## 4H-SiC [P6_3mc], S-Ti pair (S(C)–Ti(Si)), 4H polytype, charge +1, spin 1/2, on the quasi-cubic site of C and the quasi-cubic site of Si, about Cs symmetry, nucleus: C with 3 Si at 1.83 to 1.87 Å and 1 Ti at 1.97 Å, 1.97 Å from the atom with the most spin
r2SCAN on HSE06 geometries results
remark: not fully relaxed; in a test radical the isotropic part was over 25% off the all-electron value
¹³C isotropic hyperfine parameter a_iso: -10.0 MHz
¹³C anisotropic hyperfine parameter b (A∥ = a + 2b): 0.50 MHz